Calculated properties

* B-Nb2O5 (space group C2/c), interstitial Pt: r2SCAN distance from the Pt atom to its nearest neighbour, O (charge +6) 1.90 Å, distance from the Pt atom to its nearest neighbour, O (charge +5) 1.92 Å, distance from the Pt atom to its nearest neighbour, O (charge +4) 1.98 Å, distance from the Pt atom to its nearest neighbour, O (charge +2) 1.99 Å